DFT results

Zn solute at a symmetric Σ11 (113)/[1-10] tilt boundary in BCC Mo, substituting for Mo, 1.01 solute atoms per nm² | r2SCAN | minimum Zn-Mo distance: 2.53 Å | Bader charge q_B of the Zn impurity: -0.44 e | Δδ_n (normal expansion, relative to clean GB): -0.03 Å